DFT results

Formula	Case	Theory	Remark	Piezoelectric constant e33 [C/m2]	Piezoelectric constant e31 [C/m2]	Piezoelectric constant e32 [C/m2]	Piezoelectric constant e15 [C/m2]	Piezoelectric constant e24 [C/m2]
polar orthorhombic (Pca21) HfO2 with Y on 3.12% of the cation sites and V on 3.12% of the cation sites	stress-free, one quasi-random Hf30YVO64 cell, single domain, axis 1 the long one and 3 along the polarization as counted from fluorite	DFT (PBEsol)	not checked against measurements	-1.57	-2.46	-1.80	-0.37	0.65